First-principles data

With rev-vdW-DF2, we obtain for Rh in place of one Ru atom in the top plane of the Ru(10-11) surface (remark: this method missed its lab check on pure metals) a substitution energy E_sub (Rh on the Ru site, elemental solid reference states) of -0.43 eV and an energy of segregation from the corresponding site 4.4 Å deep to this site (negative if favorable) of -0.41 eV.
With r²SCAN+rVV10, we obtain for one N2 molecule in amorphous GeS2 (at one cell's lowest site, centred 3.03 Å from the nearest atom of the undisturbed glass, closest contact N to S 3.17 Å, at rest) (remark: a learned potential made the glass) a highest harmonic frequency from the guest-only partial Hessian of 2480 cm-1, a 2nd largest harmonic wavenumber of the guest species with the host immobilized of 150 cm-1, a 3rd highest harmonic normal-mode frequency of the gas species with the glass network fixed of 130 cm-1, a 4th highest harmonic vibrational wavenumber of the guest in the rigid glass of 90 cm-1, a 5th highest harmonic vibrational wavenumber of the guest in the rigid glass of 70 cm-1 and a 6th highest harmonic vibrational wavenumber of the guest in the rigid glass of 70 cm-1.
Calculations on the band of the wag of CH2 bonded to two C (mixed with the bend of CH bonded to two C and Ir; C-C stretch of CH2 bonded to two C; the higher in wavenumber of 2 such; one mode per cell) at the reacting site after the step O-H* + Ir(MeCp)(chd) → O-Ir(chd)* + MeCpH (chd = 1,3-cyclohexadiene) on α-cristobalite SiO2(101) surface with 4.9 single silanol groups per nm² (1.6 nm² cell) with rev-vdW-DF2 (remark: not checked against measurements; the product may have lower forms) yield an infrared intensity per cell for polarization perpendicular to the surface of 0.5 km/mol.
Calculations on an O atom (bonded to 3 In at 2.01 to 2.22 Å) in amorphous In-Ga oxide (In:Ga = 1:1) (defect-free, quenched sample 7) with HSE06 on r²SCAN geometries (remark: such values missed their lab check; a learned potential made the glass) yield a ¹⁷O C_Q of 4.37 MHz.
With LC-ωPBE-D3(BJ)/SMD//B3LYP-D4, we obtain for the aqueous cleavage of the Si-N bond of Si(OH)2F-NHSiH3 (a cluster model of silicon nitride) by H2PO4⁻ (3 further explicit waters, etchant at 1 mol/L, associative path) (remark: this method missed its lab check; ωB97M-V's Si-N barriers are far below those from measured etch rates) a Gibbs free energy of activation ΔG‡ at 25 °C for the greatest climb from the reactants or any previously reached minimum of 30.9 kJ mol⁻¹ and a log10(k_Eyring/s⁻¹) per bond at 25 °C with 1 mol/L etchant of 7.4.
With r2SCAN, we obtain for Y_Ru substitutional defect in amorphous Ru37Ta37N26 (mean over sites) (remark: a learned potential made the glass) a QB(Y) of 1.48 e, a volume enclosed by the zero-flux surfaces around Y of 13.1 Å³, a local magnetic moment of Y of 0 μB and a shortest interatomic distance from Y of 2.50 angstrom.
With r²SCAN+rVV10//rev-vdW-DF2, we obtain for Ti(CH3)Cl3* dissociation into Ti(CH3)Cl2* and Cl* on Al-terminated Al3Ti(110) with 17.1 preadsorbed H atoms per nm² (1.4 nm² cell) (remark: the same calculation in rev-vdW-DF2 missed its lab check on clean surfaces' barriers; the search may have missed a lower arrangement of the layer) a forward activation barrier from the adsorbed reactant of 0.17 eV.
Calculations on an O atom (neighbours Ga at 1.84 Å (which has 5 O), Ga at 1.85 Å (4 O), In at 2.07 Å (6 O)) in amorphous oxide with a metal composition of In:Ga:Zn = 2:3:1 (defect-free, quenched sample 6, 1 eV broadening, energy scale calibrated to ZnO's measured peak) with r²SCAN with half a core hole (remark: such values missed their lab check; a learned potential made the glass) yield a leading-edge position of the O K-edge XAS at σ_abs = 0.25 Mb of 532.43 eV, an intensity-weighted mean energy of the O K-edge absorption (528–548 eV) of 539.16 eV, an O K-edge XAS peak position (1st of 2 peaks) of 538.5 eV and an O K-edge absorption peak energy (2nd of 2 peaks) of 541.5 eV.